DFT results

DFT-LDA run on Sc3Te4 [C2/m], (110) surface, 7.8 Å film finished: work function = 4.31 eV
HSE06 hybrid DFT run on IrNi3B2 (iridium nickel boride), thin (100)-oriented layer, roughly 11 Å in thickness, corresponding to a {111} face of the cubic parent finished: work function = 5.24 eV
DFT (PBEsol) run on rhombohedral SmTlS2 (samarium thallium sulfide) [R-3m, No. 166], (11-20) face, slab thickness = 4.1 Å finished: work function = 4.66 eV
HSE06 hybrid DFT run on intermetallic WAl, thin (001)-oriented layer, thickness ≈ 12 Å, indexed as {100} in the underlying cubic cell, Pt substituted for the outermost Al finished: work function = 5.16 eV
HISS+SOC run on rhombohedral Sc2GeS [R-3m, No. 166], (10-10) face, slab thickness = 4.3 Å finished: work function = 3.45 eV
mBEEF run on tetragonal intermetallic TaCuZn2 [P4mm, No. 99], (110) face, slab thickness = 5.9 Å finished: work function = 4.42 eV
HISS+SOC run on orthorhombic intermetallic TaNb2Mo3 [Cmmm, No. 65], (010) face, slab thickness = 9.2 Å finished: work function = 4.82 eV
r2SCAN+rVV10 run on MgTi2Mo [P4/mmm], (110) surface, 11.4 Å film finished: work function = 4.36 eV
r2SCAN+SOC run on CrB-type ScGa, (100) face, slab thickness = 15.8 Å finished: work function = 3.75 eV
mBEEF run on orthorhombic intermetallic Ca2MgPd2 [Immm, No. 71], (100) face, slab thickness = 8.6 Å finished: work function = 3.25 eV
HSE06 hybrid DFT run on Ta3Al2C [P4132], (001) surface, 7.0 Å film finished: work function = 4.11 eV
DFT (PBEsol) run on tetragonal CaFeIrP2 (calcium iron iridium phosphide) [I-4m2, No. 119], (100) face, slab thickness = 7.8 Å (remark: doubtful: the cells may differ in a second way, such as a distortion that only some of them made, so their differences needn't come from the stated change) finished: work function = 4.16 eV
DFT-LDA run on orthorhombic intermetallic Ca3MgIn [Cmcm, No. 63], (001) face, slab thickness = 10.9 Å finished: work function = 3.20 eV
HSE06 hybrid DFT run on monoclinic intermetallic Y3Cu2Zn4 [C2/m, No. 12], (001) face, slab thickness = 15.1 Å finished: work function = 3.05 eV
HISS run on orthorhombic intermetallic Mo2RhNi [Pmmm, No. 47], (110) face, slab thickness = 8.8 Å finished: work function = 4.81 eV
r2SCAN+SOC run on tetragonal intermetallic HfNb2Mo [P4/mmm, No. 123], (110) face, slab thickness = 6.8 Å finished: work function = 4.54 eV